DFT results

SrHg₃F₈ (space group Pm3̄m, no. 221) | DFT (r2SCAN) | electron effective mass 0.41 m_e
MgAl₂HfN₄ (space group P2/m, no. 10) | DFT (r2SCAN) | electron effective mass 0.37 m_e
Na₂In₂OSe₃ (space group C2, no. 5) | hybrid DFT (HSE06) | electron effective mass 0.24 m_e
Cs₂KRbSe₂ (space group P4̄m2, no. 115) | DFT-PBEsol | electron effective mass 0.32 m_e
CaOF (space group C2/m, no. 12) | r²SCAN+D3(BJ) | electron effective mass 1.34 m_e
Li6S2Se (space group I4/mmm) | optB88-vdW (remark: doubtful) | electron effective mass 0.40 m_e
GaAlBAs₃ (space group P3m1, no. 156) | SOGGA11 (remark: doubtful: the gap is so narrow that the bands may be inverted) | electron effective mass 0.12 m_e
Li3AsSe3S (space group Cm) | DFT-PBEsol | electron effective mass 0.89 m_e
AuAlS₂ (space group I4̄2d, no. 122) | PBEsol+SOC | electron effective mass 0.15 m_e
Ag₂CdSiSe₄ (space group I4̄2m, no. 121) | DFT (LDA) | electron effective mass 0.06 m_e
RbKNa4H6 (space group C2/m) | r²SCAN+D4 | electron effective mass 0.67 m_e
ordered Mg₀.₂₅Hg₀.₇₅S (space group P3m1, no. 156) | DFT (r2SCAN) | electron effective mass 0.07 m_e
NbOsBi (space group F4̄3m, no. 216) | DFT (r2SCAN) | electron effective mass 0.33 m_e
CaBi2HfO6 (space group R3) | SCAN | electron effective mass 0.79 m_e
HfSi₂C₃ (space group P3m1, no. 156) | hybrid DFT (HSE06) (remark: doubtful) | electron effective mass 0.97 m_e
Cd5HgTe6 (space group P31m) | DFT-PBEsol | electron effective mass 0.04 m_e
K₄Li₄SeSTe₂ (space group I4mm, no. 107) | WC | electron effective mass 0.28 m_e
B₄P₂AsSb (space group Pmm2, no. 25) | DFT (r2SCAN) | electron effective mass 0.30 m_e
Cs₃H₂F (space group P3̄m1, no. 164) | DFT (r2SCAN) (remark: doubtful) | electron effective mass 0.58 m_e
Ac₄N₂O₃ (space group C2/m, no. 12) | AM05 (remark: doubtful) | electron effective mass 0.95 m_e
CsHSe (space group I4mm, no. 107) | GLLB-SC | electron effective mass 0.47 m_e
SrAl₂S₂Se₂ (space group Cccm, no. 66) | PBEsol+D3(BJ) | electron effective mass 0.25 m_e
Na2Ga2S2TeSe (space group Pm) | DFT (r2SCAN) (remark: doubtful) | electron effective mass 0.67 m_e
Sn₆SSeTe₄ (space group P3m1, no. 156) | rVV10 (remark: doubtful: the gap is so narrow that the bands may be inverted) | electron effective mass 0.18 m_e